| Crystal | Symmetry | Method | Net magnetic moment [μB/atom] |
|---|---|---|---|
| spinel MgV2O4 | - | PBE | 0.0 |
| Ce2EuO4 | Fd-3m | r2SCAN | 1.3 |
| BaFeSi | P21/m, No. 11 | r2SCAN | 0.0 |
| ThFe3Al2 | P6/mmm | r2SCAN | 0.0 |
| Sc2Pt5In4 | P-3m1, No. 164 | r2SCAN | 0.0 |
| Mn4Ni7Cu2Ge3 | Cm | r2SCAN | 1.1 |
| Rh8Ag4Te5 | I4/m, No. 87 | r2SCAN | 0.0 |
| Sr2FeO4 | C2/m | r²SCAN+U | 0.0 |